Calculated properties

| formula | case | functional | remark | energy relative to the bulk rock salt (Fm-3m) phase and free H2O at 0 K [meV per cation] |
|---|---|---|---|---|
| cubic MgO (210) slab model (rock salt, Fm-3m, 16 cation layers, no substrate) | 2×1 slab model with a 39 Å² cross section, 2 H$_2$O added to each of its two faces | LDA on r²SCAN+rVV10 geometries | not checked against measurements | 23.4 |